DFT results

According to r2SCAN+rVV10, orthorhombic ordered CrIn0.5Ga0.5O4 in Imm2, No. 44 has a formation enthalpy of -1.80 eV/atom. According to PET-OMat-S (machine-learned potential), defect chalcopyrite CdAl2Te4 has a V/N of 33.8 Å3/atom. According to PET-MAD-S 1.6 (machine-learned potential), Al5P2AsSb2 in R3m (remark: without LO-TO splitting) has a highest phonon wavenumber at q = 0 (without LO–TO splitting) of 434 cm-1. At the PET-OMat-S+D3(BJ) (machine-learned potential) level, trigonal SiP in P-3m1, No. 164 shows a κ_l,avg (300 K) of 61.02 W/mK, a lattice thermal conductivity κ_⊥ (normal to c) at 300 K of 88.53 W/mK, a lattice thermal conductivity parallel to c (300 K) of 6.006 W/mK and an average κ_L at 300 K (isotopically pure) of 62.59 W/mK. According to DFT-LDA, cubic Na3SH in Pm-3m, No. 221 has a compression modulus of 36 GPa. According to PET-OMat-S (machine-learned potential), orthorhombic ordered Hf0.5Ti0.5Al in Cmmm, No. 65 has a V/N of 17.5 Å3/atom. According to optB88-vdW, tetragonal PoAlGaS4 in I-4, No. 82 has a polycrystalline longitudinal sound velocity of 3.682 km/s, a transverse acoustic velocity v_T in polycrystalline form of 2.280 km/s and a Debye temperature (elastic) of 259.7 K. According to r2SCAN meta-GGA, orthorhombic HfNb3Ta4Ge4 in Amm2, No. 38 has a formation enthalpy of -0.45 eV/atom.